## Mo(CO)₆ adsorbate on dimerized Si₀.₅Ge₀.₅(100), 2×1 reconstruction, every dimer atom carrying exactly one H, coverage 0.82 per nm², intact
r2SCAN+rVV10 results
remark: not checked against measurements; one random arrangement of the alloy
energy of adsorption, negative when adsorption is favorable: -0.43 eV

## NF3 adsorbed on bare AlN(10-10), coverage 1.08 per nm², intact
HSE06-D3//r2SCAN+rVV10 results
remark: not checked against measurements; at best metastable, as a reacted form is lower in r2SCAN+rVV10
energy of adsorption, negative when adsorption is favorable: -0.47 eV

## SiH₄ on hydroxyl-covered rutile SnO₂ (110) with μ1-OH and bridging OH densities of 4.7 and 4.7 nm⁻², respectively, coverage 0.78 per nm², intact
RPA@PBEsol//r2SCAN+rVV10 results
remark: not checked against measurements; depends on the slab's thickness
energy of adsorption, negative when adsorption is favorable: -0.15 eV

## Mo(CH2CHCH2)Cp(CO)2 adsorbed on Mo(110) precovered with 1.1 (Cp) per nm², 1.75 nm² cell
rev-vdW-DF2 results
remark: this method missed its lab check on clean surfaces; it may split as it lands
Ead (negative = bound): -5.13 eV
change in adsorbate binding energy from the clean surface (positive = weakened, negative = strengthened): 0.05 eV

## atomic F adsorbed on fluorinated rutile GeO2(110), with 5.6 terminal F and 5.6 bridging F per nm², coverage 0.93 per nm²
RPBE-D3//r2SCAN+rVV10 results
remark: not checked against measurements; depends on the slab's thickness
energy of adsorption, negative when adsorption is favorable: -0.15 eV
adsorption energy referenced to half a gas-phase F₂ molecule: 0.83 eV

## CH₂F₂ adsorbate on a hydroxylated monoclinic ZrO₂(1̄11) surface with a bridging OH coverage of 4.5 per nm², coverage 0.75 per nm², intact
ωB97M-V//r2SCAN+rVV10 results
remark: not checked against measurements
energy of adsorption, negative when adsorption is favorable: -0.68 eV

## pyrrole adsorbed on bare monoclinic WO3(001), coverage 0.92 per nm², intact
HSE06-D3//r2SCAN+rVV10 results
energy of adsorption, negative when adsorption is favorable: -0.92 eV

## EtSH adsorbed on Si(100)-(2×1), with one OH and one H on each dimer, and every OH on the same side of the row, coverage 0.85 per nm², intact
ωB97M-V//r2SCAN+rVV10 results
remark: not checked against measurements
energy of adsorption, negative when adsorption is favorable: -0.53 eV

## PF₃ adsorbate on Ru/Si-terminated RuSi(110) in the CsCl structure
r2SCAN+rVV10//rev-vdW-DF2 results
remark: the same calculation in rev-vdW-DF2 missed its lab check
Ead (negative = bound): -1.89 eV
energy of formation from HF(g), PH₃(g) and H₂(g): -3.28 eV

## TiI4 adsorbed on hydroxylated α-Al2O3(0001), with 15.3 bridging OH per nm², coverage 0.73 per nm², intact
HSE06-D3//r2SCAN+rVV10 results
remark: not checked against measurements
energy of adsorption, negative when adsorption is favorable: -2.29 eV

## ZrCl₄ adsorbate on monoclinic HfO₂(001) bearing 7.6 bridging F per nm² from fluorination, coverage 0.95 per nm², intact
r2SCAN+rVV10 results
remark: not checked against measurements; one of several forms of this termination; the surface is metastable, as it has a lower form
energy of adsorption, negative when adsorption is favorable: -2.52 eV

## SiH3(NMe2) adsorbed on bare anatase TiO2(101), coverage 0.86 per nm², intact
RPA@PBEsol//r2SCAN+rVV10 results
remark: not checked against measurements
energy of adsorption, negative when adsorption is favorable: -1.04 eV

## Al(CH₃)₃* on Al/Sc-terminated Al₃Sc(111)
RPBE//rev-vdW-DF2 results
remark: the same calculation in rev-vdW-DF2 missed its lab check
Ead (negative = bound): -0.20 eV
formation energy E_f with respect to solid aluminum and gaseous CH₄ and H₂: 1.91 eV

## AlH3(N(CH3)3) adsorbed on Al-terminated RuAl(100) precovered with 14.9 Al per nm², 1.07 nm² cell
RPBE//rev-vdW-DF2 results
remark: the same calculation in rev-vdW-DF2 missed its lab check on clean surfaces; a bond is so stretched that an adsorbate may be little more than its pieces; an adsorbed state may be short-lived; the layer is metastable
Ead (negative = bound): -0.32 eV
change in adsorbate binding energy from the clean surface (positive = weakened, negative = strengthened): 0.96 eV

## Hf(NMe2)4 adsorbed on β-Si3N4(0001) with 6.0 OH and 6.0 NH per nm², coverage 0.67 per nm², intact
HSE06-D3//r2SCAN+rVV10 results
remark: not checked against measurements; the surface is metastable, as it has a lower form; at best metastable, as a reacted form is lower in r2SCAN+rVV10
energy of adsorption, negative when adsorption is favorable: -1.03 eV

## NMe3 adsorbed on Ir(111), with a quarter layer of O in fcc hollows (2×2), coverage 0.98 per nm², intact
r2SCAN+rVV10 results
remark: not checked against measurements
energy of adsorption, negative when adsorption is favorable: -1.66 eV

## Al(CH3CH(CH2)CH3)I2 adsorbed on Al-terminated Al3Ti(110)
r2SCAN+rVV10//rev-vdW-DF2 results
remark: the same calculation in rev-vdW-DF2 missed its lab check; an adsorbate has partly split; some starts fell apart, so it may be short-lived
Ead (negative = bound): -2.20 eV
E_form using solid Al and CH₄, HI and H₂ gases as references: -1.36 eV

## CH₂F₂ on p(2×2)-O/Ru(0001), 0.25 ML O in hcp hollows, coverage 0.99 per nm², intact
vdW-DF2 results
remark: not checked against measurements
energy of adsorption, negative when adsorption is favorable: -0.34 eV

## SiH₄ adsorbed on OH-terminated 4H-SiC(0001), with one OH on each top Si atom, coverage 1.02 per nm², intact
r2SCAN+rVV10 results
remark: not checked against measurements; an idealized termination
energy of adsorption, negative when adsorption is favorable: -0.20 eV

## Ti(OtBu)4 adsorbed on bare C54-TiSi2(001), coverage 0.64 per nm², intact
r2SCAN+rVV10 results
remark: not checked against measurements; partly dissociated, with a bond stretched by over 18%; the thin slab distorts; the surface is metastable, as it has a lower form
energy of adsorption, negative when adsorption is favorable: -3.12 eV

## aniline adsorbed on bare amorphous InGaZnO4, coverage 0.86 per nm², intact
r2SCAN+rVV10 results
remark: not checked against measurements; one small patch, and a learned potential made the glass
energy of adsorption, negative when adsorption is favorable: -2.05 eV

## OH adsorbed on hydroxylated bixbyite In2O3(111), with 3.4 bridging OH per nm², coverage 0.56 per nm², intact
ωB97M-V//r2SCAN+rVV10 results
remark: not checked against measurements; a bond of the surface opens
energy of adsorption, negative when adsorption is favorable: -0.91 eV

## GeCl₄ adsorbed on the α-cristobalite SiO₂ (101) surface (4.9 single silanols nm⁻²), coverage 0.61 per nm², intact
HSE06-D3//r2SCAN+rVV10 results
remark: the same calculation in r2SCAN+rVV10 missed its lab check
energy of adsorption, negative when adsorption is favorable: -0.51 eV

## AlMe2Cl adsorbed on GaN(10-10), with one OH on each top Ga and one H on each top N, coverage 1.01 per nm², intact
ωB97M-V//r2SCAN+rVV10 results
remark: not checked against measurements; counts from the monomer, though the vapour can be largely dimers
energy of adsorption, negative when adsorption is favorable: -1.93 eV